DFT results

cubic Na(110)/cubic GaAs(110) interface; r2SCAN+rVV10; d_min (film–substrate) 2.86 Å; interfacial dipole shift -1.87 eV
cubic TmAu(100) on top of tetragonal ZnGeP2(100); r2SCAN+rVV10 with HSE06 band edges (remark: this method failed a lab check: a barrier's change between two metals on one substrate; 4f levels left out); φ_Bn 1.02 eV; φ_Bp 0.85 eV
2D heterostructure phosphorene/GeI2; r2SCAN+rVV10; E_b 13.87 meV Å⁻²; separation between the two sheets 3.63 Å; dipole-induced potential step at the interface 0.101 eV
InGaP2(001) contacted by ErPt2; r2SCAN with HSE06 band edges (remark: this method failed its lab check; 4f levels left out); φ_Bn 0.90 eV; φ_Bp 0.84 eV
a-Al2O3/largely disordered Ta3Sr interface, with 7 O/nm² at the interface; r²SCAN (remark: a learned potential made the glass; this method failed its lab check); EWF 3.078 eV
trigonal Te(10-10)/hexagonal MoSe2(0001) stack; r2SCAN+rVV10 with HSE06 band edges; valence band discontinuity ΔE_v (positive if higher in Te) 0.68 eV; conduction band discontinuity ΔE_c (positive if higher in Te) -0.31 eV
cubic YZn(111)/cubic Pt(111) interface; r2SCAN+rVV10; ideal work of separation (W_sep) 4.72 J/m2; d_min (film–substrate) 2.49 Å; junction contact potential -3.29 eV
monoclinic TaSb2(001) on top of cubic Y2Ti2O7(110); r2SCAN+rVV10 with HSE06 band edges (remark: this method failed a lab check: a barrier's change between two metals on one substrate); φ_Bn 0.51 eV; φ_Bp 3.99 eV
interfacial gallium impurity on silicon lattice sites, TiSi(101) on Si(001), areal density 1.69 × 10¹⁴ cm⁻²; HSE (remark: a nearly equal site gives another shift; an idealized interface; the same calculation in r2SCAN failed its lab check); solute segregation energy ΔE_seg referenced to a bulk-like site in Si -1.11 eV; bulk-to-interface segregation energy ΔE_seg (TiSi bulk reference) -0.70 eV; E(impurity in TiSi) − E(impurity in Si) -0.41 eV; Δφ_Bn, doped minus clean interface -0.04 eV
cubic ScPd3(100) on top of tetragonal AlInAs2(100) [zincblende (110)]; r2SCAN+rVV10 with HSE06 band edges (remark: this method failed a lab check: a barrier's change between two metals on one substrate); φ_Bn 0.63 eV; φ_Bp 0.77 eV
cubic ZrO2(110) (distorted by relaxation)/tetragonal MoO2(100) interface; r2SCAN+rVV10 (remark: this method missed its lab check); clamped-ion relative permittivity of the film in the thickness direction 5.30
P-3m1 HfS2(0001) on R-3m KPrO2(0001); r2SCAN+rVV10 with HSE06 band edges (remark: 4f levels left out); valence band discontinuity ΔE_v (positive if higher in HfS2) -0.92 eV; conduction band discontinuity ΔE_c (positive if higher in HfS2) -4.10 eV
cubic Nb3Pt(110)/rhombohedral Al2O3(01-12) interface; r2SCAN+rVV10; d_min (film–substrate) 2.07 Å; interfacial dipole shift 1.12 eV
P21/c ZrO2(110) on Fm-3m Ag(100); r2SCAN+rVV10 (remark: an idealized interface; this method failed its lab check); relaxed-ion A/C of the interface 1.7 m²/F; relaxed-ion interfacial contribution to the equivalent oxide thickness 0.6 Å
Os on CdZnTe2(110); r2SCAN with HSE06 band edges (remark: this method failed a lab check: a barrier's change between two contacts on one III–V crystal; this method failed a lab check: a barrier's change between two nitrides or other such compounds on Si or Ge); φ_Bn 0.63 eV; φ_Bp 0.85 eV
Pd(001)/corundum-type Al2O3(01−12) interface; r2SCAN+rVV10 (remark: this method failed a lab check: a work of adhesion's change between two substrates); separation work 1.49 J/m2; W_ad (capped at 2γ_metal) 1.49 J/m2; angle of contact 107 deg; vs experimental value: Pd on Al2O3: work of adhesion = 0.735 J/m² (liquid metal, at metal's melting point)
InAs0.125P0.875/In0.5625Ga0.4375As heterostructure grown on InP(110); HSE06 + spin-orbit coupling; conduction band discontinuity ΔE_c (positive if higher in In0.5625Ga0.4375As) -0.278 eV; valence band discontinuity ΔE_v (positive if higher in InAs0.125P0.875) -0.358 eV; theoretical band gap of InAs0.125P0.875 1.244 eV; theoretical band gap of In0.5625Ga0.4375As 0.608 eV
CuAu(101)/CaMoO4(112) interface; r2SCAN+rVV10; separation between the metal and substrate slabs 1.76 Å
Pm-3m TbHg(100) on Fd-3m Ge(100); r2SCAN+rVV10 with HSE06 band edges (remark: this method failed a lab check: a barrier's change between two metals on one substrate; 4f levels left out); φ_Bn 0.68 eV; φ_Bp -0.01 eV
AlGaSb2(110) contacted by ScGa2; r²SCAN; energy per unit interface area 0.57 J/m2
a-P0.9Mg0.1O2.35/GaN; r²SCAN (remark: a learned potential made the glass); dielectric layer mass density 1.989 g cm⁻³; optical permittivity of the dielectric 2.007
2D heterostructure SnSe2/MoS2; r2SCAN+rVV10; E_b 15.18 meV Å⁻²; separation between the two sheets 3.44 Å; dipole-induced potential step at the interface -0.037 eV
P63/mmc Ru(0001) on P63/mmc Ti2AlN(0001); r2SCAN+rVV10; ideal work of separation (W_sep) 5.96 J/m2; d_min (film–substrate) 2.45 Å; junction contact potential 0.41 eV
GaN(000-1) contacted by Pd2B; r²SCAN; energy per unit interface area 1.20 J/m2